DFT results

## cubic yttria, Al-on-Y substitution next to a native O interstitial, charge +1, spin 1/2, on the Y site with 6 O at a mean 2.28 Å, about C1 symmetry, nucleus: O with 3 Y at 2.25 to 2.34 Å and 1 O at 2.52 Å, with the most spin
r2SCAN on HSE06 geometries results
remark: this charge is never the stable one
¹⁷O nuclear quadrupole coupling e²Qq/h: -11.6 MHz
local spin population from Voronoi analysis: 0.676 electrons

## solid PdCl2 (Pnnm), etch reaction PdCl2(s) + 2 HI(g) → PdI2(g) + 2 HCl(g)
rev-vdW-DF2//r2SCAN+rVV10 results
remark: only r2SCAN+rVV10 has a lab check's verdict; another spin state is close in energy
overall reaction energy per removed atom: 1.40 eV

## pristine GaN(10-10), surface N atom (bonded to 3 Ga, and to Mg of the adsorbate; 0.1 Å above the adsorbate-free surface's top heavy atom) beside intact adsorbed MgCp2, adsorption density 1.01 nm⁻²
r2SCAN+rVV10 results
remark: partly dissociated, with a bond stretched by over 18%
d_min(N–Ga): 1.87 Å
maximum N–Ga bond length: 1.96 Å
d(N–Mg_ads): 2.15 Å

## bare θ-TaN(0001), ending in Ta, ordered monolayer of the thiol C10H5F17S (R-SH → RS* + ½ H2, R = 1H,1H,2H,2H-perfluorodecyl)
rev-vdW-DF2 results
remark: this kind of calculation missed its lab check
energetically most favorable coverage on a per-molecule basis (out of 2.69, 3.36 and 3.84): 2.69 molecules/nm²